According to r²SCAN, recoil-free γ-ray resonance absorption by osmium-189 in B2 Os1 Sc1 in Pnma has an isomer shift against a source of ¹⁸⁹Ir (Os) of -0.21 mm/s, a quadrupole coupling (Os) of 12.24 mm/s, a field gradient Vzz (Os) of 17.2 ×10²¹ V/m² and a field gradient's asymmetry (Os) of 0.49.

According to r²SCAN, C1 Mg1 Na3 O7 P1 in P21/m (temp. 300 K) has a lattice thermal conductivity (a) of 1.8 W/(m K), a lattice thermal conductivity (b) of 2.4 W/(m K) and a lattice thermal conductivity (c) of 1.9 W/(m K).